DFT results

Task: estimate the HSE06+D3 result for MgSO3 in R-3.
Answer: energy of formation -1.9 eV/atom
In experiments on MgSO3 (phase not stated), the formation enthalpy is -1007.8 kJ/mol (298 K).

Q: What does LDA give for Rb6Na2Nb2O9 in P-1?
A: The energy of formation is -2.2 eV/atom.

Task: estimate the r2SCAN+rVV10 result for MgCd3Cl8 in R-3m.
Answer: energy of formation -1.6 eV/atom

Task: estimate the r2SCAN result for Nd1 Ru1 Si3 in I4mm, #107.
Answer: energy of formation -0.7 eV/atom

Task: estimate the r2SCAN result for HfTiN2 in P63/mmc.
Answer: energy of formation -1.9 eV/atom

Task: estimate the r2SCAN result for B2 N1 P1 in P3m1, #156.
Answer: energy of formation -0.3 eV/atom

Task: estimate the r2SCAN+rVV10 result for Ga5 Hg4 In3 S16 in I$\bar{4}$, #82.
Answer: energy of formation -0.6 eV/atom

Task: estimate the r2SCAN+rVV10 result for Cu2 Sn2 Th1 in I4/mmm, #139 (no spin).
Answer: energy of formation -0.3 eV/atom

Task: estimate the vdW-DF3-opt2 result for Ge1 O3 Sn1 in R$\bar{3}$, #148.
Answer: energy of formation -1.7 eV/atom

Q: What does r2SCAN give for B4 Ni4 Zn1 in Pmmn, #59?
A: The energy of formation is -0.2 eV/atom.

Q: What does r2SCAN+rVV10 give for Ca2Sb in I4/mmm?
A: The energy of formation is -1.1 eV/atom.

Task: estimate the r2SCAN result for F1 La1 Te1 in P4/nmm, #129.
Answer: energy of formation -3.0 eV/atom

Task: estimate the r2SCAN+rVV10 result for LiCd2InTe4 in I-42m.
Answer: energy of formation -0.6 eV/atom

Task: estimate the r2SCAN+D4 result for La2MoO4(Te2O5)(TeO3) in Pnma.
Answer: energy of formation -2.2 eV/atom

Task: estimate the r2SCAN result for Ge1 Lu1 Ti2 in Cmcm, #63.
Answer: energy of formation -0.6 eV/atom

Task: estimate the r2SCAN result for Pd2 Pt1 Zn3 in Cmmm, #65.
Answer: energy of formation -0.6 eV/atom

Q: What does PBE give for Ba2 O2 Se1 Zn1 in P4/mmm, #123?
A: The energy of formation is -2.0 eV/atom.

Q: What does PBE give for Ga2 Pt3 Tl1 in P6/mmm, #191?
A: The energy of formation is -0.4 eV/atom.

Task: estimate the r2SCAN+rVV10 result for kyawthuite (bismuth antimonate).
Answer: energy of formation -1.6 eV/atom

Task: estimate the HSE06+D3 result for Ga2I3 in P21/c.
Answer: energy of formation -0.5 eV/atom

Q: What does PBEsol give for Na8 O10 P2 in P$\bar{1}$, #2?
A: The energy of formation is -2.0 eV/atom.

Task: estimate the r2SCAN result for H2 Hg1 Ni1 Pr1 in P6$_{3}$/mmc, #194.
Answer: energy of formation -0.4 eV/atom

Q: What does BEEF-vdW give for Al4 Pa1 in Imma, #74?
A: The energy of formation is -0.2 eV/atom.

Q: What does r2SCAN+rVV10 give for manganese chloride in P$\bar{3}$m1, #164?
A: The energy of formation is -1.7 eV/atom.
Measurements on MnCl2 (R-3m) find a formation enthalpy of -482.4 kJ/mol, or -1.667 eV/atom (298 K).